formula & symmetry & case & functional & result \\
\hline
beryllium oxide & No. 136 & uniaxial strain ∥ [100]: +1.5% & MACE-MPA-0+D3(BJ) (machine-learned potential) & energy relative to the unstrained structure 1.423 meV per atom; uniaxial stress (tension positive) 4.281 GPa \\
lithium hafnium chloride & No. 148 & - & r2SCAN+rVV10 & mean atomic volume 22 Å³/atom \\
V$_6$IrAl & No. 200 & - & HSE06 hybrid DFT & Voigt-Reuss-Hill Poisson ratio ν$_{VRH}$ 0.323; longitudinal wave velocity of the polycrystalline aggregate 6.523 km s⁻¹; transverse acoustic velocity v$_T$ in polycrystalline form 3.335 km s⁻¹; θ$_D$ from the mean sound velocity 469.8 K \\
CsGaSbH & P3m1 & - & TASK & effective mass of electrons 0.09 m0 \\